Q: What does r2SCAN+rVV10 give for Fr2 Ni3 S4 (#69) (remark: doubtful)?
A: The directionally averaged hole effective mass (harmonic mean) is 2.198 m₀.

Q: What does SCAN give for Ag1 S2 Sb1 (#13)?
A: The directionally averaged hole effective mass (harmonic mean) is 0.484 m₀.

Q: What does r2SCAN+D4 give for Ca2LuSbO6 (R-3)?
A: The directionally averaged hole effective mass (harmonic mean) is 1.642 m₀.

Q: What does rev-vdW-DF2 give for K1 Rb1 Se5 (#8)?
A: The directionally averaged hole effective mass (harmonic mean) is 0.527 m₀.

Task: estimate the SG4 result for InAl4As4Sb (R3m).
Answer: directionally averaged hole effective mass (harmonic mean) 0.213 m₀

Q: What does r2SCAN+D3(BJ) give for a free-standing 2D crystal of Bi1 Cl1 Te1 (#186) (1-layer)?
A: The directionally averaged hole effective mass (harmonic mean) is 1.310 m₀.

Task: estimate the WC result for Al4 As1 P1 Sb2 (#38).
Answer: directionally averaged hole effective mass (harmonic mean) 0.212 m₀

Task: estimate the r2SCAN result for CuBSTe (I212121).
Answer: directionally averaged hole effective mass (harmonic mean) 0.383 m₀, Voigt–Reuss–Hill shear modulus 46.66 GPa, Hill-averaged Young's modulus 118.9 GPa, Poisson's ratio (Voigt–Reuss–Hill average) 0.274, aggregate compressional wave velocity VP 5.213 km s⁻¹ and transverse acoustic velocity vT in polycrystalline form 2.908 km s⁻¹

Q: What does r2SCAN+D3(BJ) give for a free-standing 2D crystal of As1 S1 Si1 (#2) (2 monolayers)?
A: The directionally averaged hole effective mass (harmonic mean) is 2.072 m₀.

Q: What does LDA give for MgPb6S7 (C2/m)?
A: The directionally averaged hole effective mass (harmonic mean) is 0.255 m₀.

Task: estimate the r2SCAN+SOC result for Cl2 I1 Rb1 Sn1 (#2) (remark: doubtful).
Answer: directionally averaged hole effective mass (harmonic mean) 0.555 m₀

Task: estimate the HISS result for Bi2 Br2 Mg1 Mn1 S4 (#12) (remark: not the ground state).
Answer: directionally averaged hole effective mass (harmonic mean) 0.889 m₀ and maximum site-projected spin moment 4.609 μB

Task: estimate the rev-vdW-DF2 result for BiSb3Se4Te2 (Cm) (remark: doubtful: the gap is so narrow that the bands may be inverted).
Answer: directionally averaged hole effective mass (harmonic mean) 0.142 m₀

Task: estimate the WC result for Ag3 As2 Rb3 (#166) (remark: doubtful).
Answer: directionally averaged hole effective mass (harmonic mean) 0.697 m₀

Task: estimate the r2SCAN result for Cd5 S5 Se1 Zn1 (#3).
Answer: directionally averaged hole effective mass (harmonic mean) 0.368 m₀, Voigt–Reuss–Hill shear modulus 18.73 GPa, Hill-averaged Young's modulus 50.99 GPa, mixing enthalpy with respect to C222 Zn₆S₅Se and C222 Cd₆S₅Se 5.438 meV/atom, Poisson's ratio (Voigt–Reuss–Hill average) 0.361 and aggregate compressional wave velocity VP 4.229 km s⁻¹

Q: What does rVV10 give for a free-standing 2D crystal of F8 Hf1 Sn2 (#12) (2 monolayers) (remark: doubtful)?
A: The directionally averaged hole effective mass (harmonic mean) is 2.043 m₀.